Simulation summary

- non-crystalline InGaZnO₄ formed by cooling at 3 kelvin per picosecond, Zn atom (bonded to 5 O; to 6 O without the defect; 2.48 Å from the defect) at interstitial H (charge -1; as H on metal; nearest metals In at 1.9 Å, Zn at 1.9 Å, Zn at 2.5 Å, In at 3.2 Å and In at 3.3 Å): LAK on r2SCAN geometries (remark: such values missed their lab check; a learned potential made the glass; usually not the lowest form at this charge; includes a lasting rearrangement of the glass; the sign means little, as η is near 1) ⁶⁷Zn quadrupolar coupling constant C_Q 21.8 MHz